Computed values

According to GGA-PBE, the (112̄0) Ge₂TiZr surface [P6̄m2] (7.9 Å film) has a mean distance to the nearest neighbour of 2.584 Å, a distance between the film's outermost nuclei of 6.574 Å and a shortest distance between two atoms of 2.513 Å.
At the GGA-PBEsol level, the (010) surface of Au2S3 [Fdd2] (7.1 Å film) (remark: doubtful) shows a mean distance to the nearest neighbour of 2.306 Å and a shortest distance between two atoms of 2.230 Å.
At the GGA-PBEsol level, the (010) GeSb₂Se₂SnTe₃ surface [Cm] (5.9 Å film) shows a mean distance to the nearest neighbour of 2.686 Å, a distance between the film's outermost nuclei of 3.580 Å and a shortest distance between two atoms of 2.550 Å.
At the r²SCAN level, the (101̄0) LaNaTe₂ surface [R3̄m] (4.0 Å film) shows a mean distance to the nearest neighbour of 3.022 Å, a distance between the film's outermost nuclei of 3.930 Å and a shortest distance between two atoms of 2.903 Å.
According to GGA-PBEsol, the (100) rutile O₂W surface [P4₂/mnm] (9.9 Å film) has a mean distance to the nearest neighbour of 1.937 Å, a distance between the film's outermost nuclei of 10.06 Å and a shortest distance between two atoms of 1.882 Å.
According to GGA-PBE, the (11-20) surface of TaWN2 [P3m1] (4.6 Å film) has a mean distance to the nearest neighbour of 2.006 Å, a distance between the film's outermost nuclei of 3.400 Å and a shortest distance between two atoms of 1.947 Å.
At the GGA-PBE level, the (100) surface of alpha-RbAlF4 [P4/mbm] (7.8 Å film) shows a mean distance to the nearest neighbour of 1.975 Å, a distance between the film's outermost nuclei of 7.356 Å and a shortest distance between two atoms of 1.751 Å.
According to GGA-PBE, the (100) surface of TiPtSi2 [Pmn21] (6.1 Å film) has a mean distance to the nearest neighbour of 2.507 Å, a distance between the film's outermost nuclei of 4.313 Å and a shortest distance between two atoms of 2.436 Å.
According to r²SCAN, the (112̄0) AlAs₃Ga₂ surface [P3m1] (4.0 Å film) has a mean distance to the nearest neighbour of 2.388 Å, a distance between the film's outermost nuclei of 2.482 Å and a shortest distance between two atoms of 2.386 Å.
At the GGA-PBEsol level, the (112̄0) Ni₂Sc₂SnTe surface [R3m] (6.4 Å film) shows a mean distance to the nearest neighbour of 2.538 Å, a distance between the film's outermost nuclei of 4.613 Å and a shortest distance between two atoms of 2.460 Å.
According to GGA-PBE, the (001) surface of orthorhombic TiNiSi [Pnma] (10.5 Å film) has a mean distance to the nearest neighbour of 2.398 Å, a distance between the film's outermost nuclei of 9.270 Å and a shortest distance between two atoms of 2.274 Å.
According to GGA-PBEsol, the (001) alpha-NaO₃V surface (8.3 Å film) has a mean distance to the nearest neighbour of 1.819 Å, a distance between the film's outermost nuclei of 7.888 Å and a shortest distance between two atoms of 1.623 Å.